Computed values

Within r2SCAN, an O atom (bonded to 2 In and 1 Ga; 3.90 Å from the defect) at an O vacancy holding two H (charge +2; as one H on metal and a hydroxyl; the missing O was bonded to 1 In, 1 Ga and 1 Zn; nearest metals Ga at 1.8 Å, In at 2.1 Å, Zn at 2.6 Å, Ga at 3.1 Å and Zn at 3.8 Å) in reduced-density amorphous InGaZnO4 (ρ = 4.75 g cm⁻³) (remark: not checked against measurements; a learned potential made the glass; without the cell's charged background, about 0.2 eV higher per unit of positive charge; with the core hole its sign may differ) is found to have an O 1s binding energy shift without final-state effects, relative to the O average in the defect-free film of 0.02 eV and a change in the atom's initial-state O 1s binding energy on introducing the defect of 0.40 eV.